First-principles data

Crystal	Case	Theory	Remark	ΔW_sep per solute atom (Rice-Wang), as-cleaved solute site, negative for embrittlement [eV]
Ru at the Σ13 (510)[001] symmetric tilt grain boundary in fcc Cu	one solute atom per 0.98 nm²	DFT-PBEsol	only its sign in r2SCAN was checked against measurements	0.93